Simulation summary

r2SCAN meta-GGA predicts that tetragonal Nb₂B in I4/mcm has a crystallographic density Dx of 7.92 g/cm3, a decomposition energy (negative if stable) of 91 meV atom⁻¹, a cohesive energy per atom of 6.85 eV per atom and a total DOS at the Fermi energy of 0.54 per eV per atom.